First-principles data

r²SCAN+U predicts that CaMn(SeO4)2 in R-3 has an electron band mass of 0.48 mₑ.

r²SCAN+rVV10 predicts that Rb4SeS in P4/mmm has an electron band mass of 0.35 mₑ.

r2SCAN gives La3YN4 in Pm-3m an electron band mass of 0.23 mₑ.

r²SCAN+U gives Li2VO2F in C2/m an electron band mass of 4.40 mₑ.

r²SCAN+U gives Na5CoO4 in Pbca an electron band mass of 46.00 mₑ.

r²SCAN+rVV10 predicts that Tl4PoSe4 in C2/m has an electron band mass of 0.20 mₑ.

r2SCAN gives Sr2RuH6 in Fm-3m an electron band mass of 0.76 mₑ.

r²SCAN+U+rVV10 gives CsMgVCl6 in C2 an electron band mass of 11.00 mₑ.

r²SCAN+rVV10 gives C6H6CdN10O2S in P-1 an electron band mass of 7.20 mₑ.

r²SCAN+rVV10 gives C13H14N2O6 in P1 an electron band mass of 7.50 mₑ.

r²SCAN+rVV10 predicts that AgCu2PuCl8 in P-1 has an electron band mass of 6.30 mₑ.

r2SCAN gives Er2CF2 in P-3m1 an electron band mass of 0.54 mₑ.